r²SCAN+rVV10 gives the band of the Si-H stretch of SiH3 bonded to O (2 modes per cell) at the reacting site after the step Hf-O-H* + SiH3(NiPr2) → Hf-O-SiH3* + HNiPr2 (earlier: HfCl4 binds at O-H and loses Cl as HCl, then H2O replaces the grafted group's Cl with OH, releasing HCl (three times)) on (101)-oriented alpha-cristobalite SiO2 with 4.9 Q3 Si-OH surface sites per nm² (1.6 nm² supercell) (remark: such values missed their lab check in r2SCAN+rVV10; the product may have lower forms) a minimum harmonic wavenumber among the band's modes of 2218 cm^-1 and a harmonic frequency ω of the band's highest-frequency mode of 2224 cm^-1. r²SCAN+rVV10 predicts that the band of the bend of SiH bonded to three Si (2 modes per cell) at the reacting site after the step SiH2CH3* → SiH* + CH4(g) (at two bonded surface atoms (Si-SiH2CH3 and Si-H)) on otherwise H-saturated Si(110) surface (1.3 nm² supercell) (remark: the product may have lower forms) has a minimum harmonic wavenumber among the band's modes of 618 cm^-1 and a harmonic frequency ω of the band's highest-frequency mode of 638 cm^-1. r²SCAN+rVV10 predicts that the band of the scissor of NH2 bonded to Hf and Si (mixed with the scissor of NH2 bonded to Hf; 4 modes per cell) at the reacting site after the step N-HfCl3* + NH3 → N-HfCl2(NH2)* + HCl (earlier: HfCl4 binds at N-H and loses Cl as HCl) on β-Si3N4(0001) with 6.0 NH2 and 6.0 NH per nm² (1.5 nm² cell) (remark: such values missed their lab check in r2SCAN+rVV10; the product may have lower forms) has a minimum harmonic wavenumber among the band's modes of 1528 cm^-1, a harmonic frequency ω of the band's highest-frequency mode of 1574 cm^-1, a harmonic frequency (E ⊥ surface) of 1548 cm^-1 and a harmonic vibrational frequency (E ∥ surface) of 1561 cm^-1.